{"compound": "MgYScPt2", "space_group": "I-4m2", "system": "(001)-plane biaxial strain: +1.5%", "method": "r2SCAN", "lowest zone-center optical phonon frequency (negative if imaginary) [cm-1]": 53.87}
{"compound": "Pd7Al", "space_group": "Fm-3m", "method": "r2SCAN", "theoretical density [g/cm^3]": 10.89, "average distance from each atom to its closest neighbor [angstrom]": 2.750, "lattice parameter a [angstrom]": 7.779, "average Pd-site bond length (12 nearest neighbors) [angstrom]": 2.750}
{"compound": "platinum", "method": "optB88-vdW", "average DOS within approximately ±0.2 eV of the Fermi level [states/eV per atom]": 1.952, "average v_F [10⁵ m/s]": 3.973}
{"compound": "LaMo2Si2C", "space_group": "P4/mmm", "method": "WC", "calculated energy band gap [eV]": 0.00}